a Si dangling bond (backed by one Ge, one O and one Si) near the interface of HfO2/SiO2 on Si0.75Ge0.25(001) strained to Si, 0.6 Å into the Si0.75Ge0.25 from interface 1, the upper (001) face of Si0.75Ge0.25 against SiO2, total charge 0, reaction: Si• + H2O → Si-OH + H by HSE06 (remark: one path at one site in one model; the released atom ends up bonded, not free; an end point may not be fully relaxed; the path dips below its end; the products have a lower arrangement; not checked against measurements) -> energy of the final state relative to the neutral dangling bond alone and H2O in the gas -0.07 eV
molecule of O$_2$ occupying an interstice in an amorphous oxide of In and Ga in the atomic ratio 1:5, void-adjacent site where it sits as triplet O$_2$ in charge state 0, neither O bonded to a metal by HISS (remark: a learned potential made the glass; not checked against measurements, and a related check on crystals missed; one site in one model) -> transition level below conduction band (0/-2) 1.44 eV, transition level below conduction band (0/-1) 1.83 eV, transition level below conduction band (-1/-2) 1.05 eV
HfO2, recoiling O atom, monoclinic baddeleyite structure, axes a < b < c, β = 99°, bonded to 4 Hf, 192-atom cell at 0 K, kicked about 3° off the line of one of its bonds, away from that neighbour, 43° from pointing at a bonded neighbour, 129° from the c axis, on a line that passes 0.9 Å from the O atom 3.7 Å ahead by r²SCAN molecular dynamics (remark: this method missed its lab check in oxides) -> threshold displacement energy (for any lasting damage) 34.2 eV, threshold displacement energy (for a Frenkel pair, not necessarily of the struck atom) 34.2 eV
SiH$_2$I$_2$* → SiHI$_2$* + H*, Ni/Si-terminated NiSi(111), 1.9 Me-amd nm⁻² precoverage, 1.54 nm² cell, Me-amd: N,N'-dimethylacetamidinate by harmonic transition-state theory on RPBE//rev-vdW-DF2 (remark: a pose with a barely broken bond is lower; an adsorbed state may be short-lived; it may split as it lands; the layer rearranges into a higher form than its reference, and a lower one may exist; the search may have missed a lower arrangement of the layer; getting through the layer probably has a higher barrier; only an estimate, as no saddle converged; the reactant is unbound in this method, so this means little) -> log10 of the forward rate constant in s⁻¹ (200 °C) 7.2, log10 of the forward rate constant in s⁻¹ (300 °C) 8.2, log10 of the forward rate constant in s⁻¹ (400 °C) 8.9
TS for gas-phase activation of N$_2$H$_4$ by NiCl$_2$ via oxidative addition to form Ni(NH$_2$)$_2$Cl$_2$, elementary step 2/2, S = 1 spin surface by ωB97X-D3(BJ) (remark: spin-contaminated) -> magnitude of the imaginary frequency 183 cm-1, total Hirshfeld charge on the first reactant's atoms -0.47 e, net spin population on the first reactant's atoms 1.87
SnS-type monolayer Si$_2$SSe with Si and S in the upper half and Si and Se in the lower half, in a form with the cell's two metals shifted opposite ways, on the polar form's lattice by r²SCAN+rVV10 (remark: not checked against measurements; the gap closes away from the polar form, so it's sensitive to the k-mesh; the gap closes, so it's sensitive to the k-mesh) -> energy relative to the polar form 334.83 meV per 4-atom cell
aqueous cleavage of the Si-O bond of Si(C(CH3)3)(CH3)2-OSiH3 (a cluster model of a silylated oxide or low-k film) by F⁻, 3 additional explicit H₂O, etchant at 1 mol L⁻¹, associative reaction path by ωB97M-V/SMD//B3LYP-D4 (remark: this method missed its lab check) -> Gibbs energy barrier at 25 °C (largest rise from the reactants or any minimum reached first) 106.1 kJ/mol, log10 of the Eyring rate per bond in s⁻¹ (25 °C, 1 mol/L of etchant) -5.8, log10 of the second-order Eyring rate constant per bond in L mol⁻¹ s⁻¹ (25 °C, dilute limit) -5.8
diffusion of the pair of substitutional W and a vacancy on Al sites along the coincidence interface of Al3Sc(111) with O-terminated α-quartz SiO2(0001), 3:4 supercell match, relative rotation 30°, with the strain (1.7% and 1.7%) applied to SiO$_2$ by GGA-PBEsol (remark: the same calculation in r2SCAN missed its lab check; an idealized interface; the defect's lowest form includes an antisite, and might come apart; a lower structure may exist) -> segregation energy from the same defect in bulk Al3Sc (negative if bound) -2.34 eV
SiF$_4$(ads) → SiF$_3$(ads) + F(ads) over Cl-precovered (3.1 per nm²) Ru/Si-terminated RuSi(110) of the CsCl type, A = 0.97 nm² by harmonic transition-state theory on RPBE//rev-vdW-DF2 (remark: DFT didn't follow the whole path; the reactant is unbound in this method, so this means little) -> log10 of the forward rate constant in s⁻¹ (200 °C) -0.7, log10 of the forward rate constant in s⁻¹ (300 °C) 1.5, log10 of the forward rate constant in s⁻¹ (400 °C) 3.0
reaction ScCp2Cl* → ScCpCl* + (Cp)* on Al/Sc-terminated Al3Sc(111) precovered with 2.5 (Cp) per nm², A = 2.03 nm² by rev-vdW-DF2 (remark: this method missed its lab check on clean surfaces' barriers; the path may rise further; a lower path may have been missed; only an estimate, as no saddle converged; DFT didn't follow the whole path) -> energy of the transition state relative to the gas-phase reactant 0.35 eV
a-InGaZnO (In:Ga:Zn = 2:3:1), O atom (bonded to 2 In and 2 Ga; 3.64 Å from the defect) at interstitial H (charge +1; as a hydroxyl; nearest metals In at 2.5 Å, In at 2.6 Å, In at 2.8 Å, In at 2.9 Å and Ga at 3.1 Å) by HSE06 on r²SCAN geometries (remark: such values missed their lab check; a learned potential made the glass) -> quadrupole coupling C_Q of ¹⁷O 2.19 MHz
aqueous reaction with reactants H$_2$O and Se(GeH$_3$)(GeH$_2$OH) and products SeH(GeH$_3$) and GeH$_2$(OH)$_2$, 1 M in pure H2O, no dissociation, no explicit solvent waters by r²SCAN-D4/SMD//B3LYP-D4 (remark: checked against only a few measurements) -> Gibbs energy of reaction at 25 °C 16.7 kJ/mol
bare Cu(111), C atom (in C5H5; bonded to H and 2 C, and to Cu of the surface; one of 5 alike) of reacted LaCp3 (split into C10H10La (on Cu) and C5H5 (on Cu)), coverage 1.14 per nm² by PBEsol ΔSCF on r²SCAN+rVV10 geometries (remark: not checked against measurements; other products may be lower) -> core-level C 1s binding-energy shift (relative to C bonded to H, 2 C and La in gaseous LaCp3, after adding the adsorbate-free surface's work function) -0.49 eV
three-step thermal ALD of Ni2Al3 with Ni(CO)4, AlCl3 and H2 pulses, in that order, on Al-terminated Ni2Al3(10-11), doses: 10 Pa for 2 s then 100 Pa for 10 s then 100 Pa for 10 s, with 5 s purges by a mean-field microkinetic model on RPBE//rev-vdW-DF2 (worse than guessing on published processes) (remark: this model missed its lab check; growth from the precursor alone may be false; the model has no sink for the precursor's carbon, so any that stays limits growth; no growth of Ni2Al3, with solid C favoured; that may be false, as this functional puts deposition too far uphill) -> net Al growth per cycle (100 °C) 0.00 atoms/nm², net Ni growth per cycle (100 °C) 0.00 atoms/nm²
rutile-phase GeO$_2$ (space group P42/mnm) with 6.25% of the Ge atoms replaced by Sb (2.2×10²¹ cm⁻³), periodically repeated neutral dopants, lattice constants fixed at the undoped r2SCAN values, no SOC by TASK on r²SCAN geometries (remark: not checked against measurements) -> shift of the valence band edge on doping (aligned at the host's cores) -0.104 eV, spectral weight kept by the valence band edge 99 %, share of the valence band edge on Sb 0.0 %, shift of the conduction band edge on doping (aligned at the host's cores) -0.224 eV, spectral weight kept by the conduction band edge 97 %, share of the conduction band edge on Sb 9.2 %
Ge dangling bond (backed by three O) with P in place of the Ge near the interface of GeO2 on Ge(001), distance from interface 2 into the amorphous GeO$_2$: 3.6 Å by HSE06 (remark: one site in one model; a nearby site is lower; a lower state of another sort isn't counted; not checked against measurements) -> passivation reaction energy (negative if exothermic) exchanging atoms with black P and Ge (Fermi level at mid-gap of Ge) -1.65 eV
layered hexagonal GaN co-doped with 8.33 cat% Li and 16.7 cat% Ti, held flat, fully relaxed, single Ga$_{36}$Ti$_8$Li$_4$N$_{48}$ SQS by LDA (remark: not checked against measurements) -> lattice constant a 3.324 Å, lattice constant c 4.489 Å
EtSH adsorbed on GaAs(110), with one OH on each top Ga and one H on each top As, 0.74 intact molecules per nm² by ωB97M-V//r²SCAN+rVV10 (remark: not checked against measurements; the surface is metastable, as it has a lower form; at best metastable, as a reacted form is lower in r2SCAN+rVV10) -> adsorption energy (negative if bound) -0.53 eV
amorphous In-Zn oxide (In:Zn = 1:2), O atom (bonded to 2 In and 2 Zn; to 1 In and 3 Zn without the defect; 3.75 Å from the defect) at interstitial H (charge -1; as a hydroxyl; nearest metals Zn at 2.5 Å, Zn at 2.5 Å, In at 2.7 Å, In at 2.9 Å and Zn at 3.0 Å) by HSE06 on r²SCAN geometries (remark: such values missed their lab check; a learned potential made the glass; it may ionize in a larger cell; metals trap two of the electrons, and in HSE06 such forms are almost never as stable as charge +1; includes a lasting rearrangement of the glass) -> quadrupole coupling C_Q of ¹⁷O 3.82 MHz
(100) surface of Si$_{0.5}$Ge$_{0.5}$ with each dimer capped by OH at silicon and H at germanium, the groups alternating sides along the row, Cl atom (bonded to H and 3 F) of intact adsorbed ClF3, at a coverage of 0.82/nm² by r²SCAN+rVV10 (remark: one random arrangement of the alloy; at best metastable, as a reacted form is lower) -> bond length Cl-H 1.61 Å, shortest bond length Cl-F 1.79 Å, longest bond length Cl-F 1.81 Å, height above the adsorbate-free surface's top heavy atom 1.4 Å
slab of Ge(111) whose top-layer atoms are each capped with one H, etch step (*Ge)GeH2F → *GeH + GeHF(g) (GeHF leaving), in-plane cell area of 1.25 nm² by r²SCAN+rVV10 -> Ge-H distance at the transition state (a bond that the reaction forms) 1.98 Å, Ge-H distance at the transition state (a bond that the reaction breaks) 1.72 Å, Ge-Ge distance at the transition state (a bond that the reaction breaks) 2.51 Å, lower bound on the transition state's imaginary frequency 407 cm-1
a single Ta adatom on Ir(110) by transition-state theory on PBEsol (remark: the same calculation in r2SCAN+rVV10 missed its lab check on barriers) -> rate per path of hopping in the easiest direction (25 °C) 0.0035 s⁻¹, rate per path of hopping in the easiest direction (100 °C) 3.1 s⁻¹, rate per path of hopping in the easiest direction (250 °C) 6900 s⁻¹, rate per path of hopping in the easiest direction (400 °C) 500000 s⁻¹
TiB$_2$ (No. 191), Ta-for-Ti substitution, chemical-potential range limited by precipitation of the pure elements or by vacancies forming spontaneously, without other compounds as competing phases by PBEsol on r²SCAN geometries (remark: not checked against measurements; may not be converged with the cell's size) -> solution energy (Ti-rich, Ta from bulk Ta) 0.75 eV, solution energy (B-rich, Ta from bulk Ta) -2.64 eV
α-quartz SiO$_2$ (No. 154), Hf-Li pair (Hf$_{\mathrm{Si}}$–Li$_{\mathrm{i}}$), charge 0, spin 1/2, about C2 symmetry, nucleus: O with 2 Si at 1.62 to 1.63 Å, 3.49 Å from the atom with the most spin, mean of 2 alike by r²SCAN on HSE06 geometries (remark: this charge is never the stable one; in a test radical the isotropic part was over 25% off the all-electron value) -> isotropic ¹⁷O hyperfine coupling a -7.45 MHz, axial ¹⁷O hyperfine coupling b (A∥ = a + 2b) -0.83 MHz
atomic C adsorbed on Al/Co-terminated CoAl(110) precovered with 6.6 O per nm², 0.91 nm² cell by optB88-vdW//rev-vdW-DF2 (remark: the same calculation in rev-vdW-DF2 missed its lab check on clean surfaces) -> formation energy (against CH4(g) and H2(g)) 1.44 eV, change in adsorption energy from the clean surface (positive if weaker) -0.07 eV
a Ga vacancy near the interface of HfO2 on GaAs(110), 3.3 Å into the GaAs from interface 2, the lower (110) face of GaAs against HfO2, at a site bonded to 4 As by TASK (remark: one site in one model; a broken-symmetry spin state; the same calculation in HSE06 missed its lab check) -> effective correlation energy U (charge -1) 0.29 eV, effective correlation energy U (charge -2) 0.31 eV
Hf$_{0.5}$Zr$_{0.5}$O$_2$ in the tetragonal P42/nmc structure with Tb replacing 6.25% of the cations, charge-balanced by vacancies on 1.56% of the O sites, fully relaxed, single Hf$_{15}$Zr$_{15}$Tb$_2$O$_{63}$ SQS by r²SCAN+rVV10 -> effective coordination number of Tb 7.8, mean bond length of Tb 2.333 Å, effective coordination number of Hf 6.6, mean bond length of Hf 2.137 Å, effective coordination number of Zr 6.9, mean bond length of Zr 2.162 Å
ordered In$_{0.5}$Al$_{0.5}$P (No. 115), Au in an interstitial position by DD-RSH-CAM (remark: a lower state may be missing; this method missed its lab check) -> highest stable charge 1 e, lowest stable charge -1 e
Ru(0001), with a quarter layer of O in hcp hollows (2×2), band of the rock of CH3 bonded to Al (mixed with the rock of CH3 bonded to Al and Ru; the lower in wavenumber of 2 such; one mode per cell) at the reacting site after the step AlMe3 → AlMe2* + Me*, 1.0 nm² cell by GGA-PBEsol (remark: not checked against measurements; the product may have lower forms) -> infrared intensity (per cell, field normal to the surface) 2.0 km/mol
SiMe3(NMe2) adsorbed on GaN(0001), with H on three in four of the top Ga atoms, coverage 0.95 per nm², intact by ωB97M-V//r²SCAN+rVV10 (remark: not checked against measurements; the slab has an unscreened polarization field) -> adsorption energy (negative if bound) -1.13 eV
fourth transition state in the aqueous cleavage of the Si-O bond of Si(NH2)3-OSiH3 (a cluster model of silicon oxynitride) by H2PO4⁻, 3 further explicit waters, etchant at 1 mol/L, associative path; at this point: Si-O forms by ωB97M-V/SMD//B3LYP-D4 -> Si-O Wiberg bond order (bond to the leaving group) 0.69, intrinsic atomic orbital charge on the central Si 1.80 e, intrinsic atomic orbital charge on the leaving O -1.02 e, Si-O Wiberg bond order (forming bond) 0.10
one H atom on free-standing graphene with a six-atom hole (one ring) whose 6 rim atoms each carry one H, at the penetration transition state by r²SCAN+rVV10 (remark: changing places with one of the sheet's atoms may be far easier; changing places with one of the sheet's atoms is probably far easier) -> harmonic wavenumber of the guest with the sheet held still (highest mode) 518 cm-1, harmonic wavenumber of the guest with the sheet held still (2nd highest mode) 515 cm-1, harmonic wavenumber of the guest with the sheet held still (3rd highest mode, negative if imaginary) -304 cm-1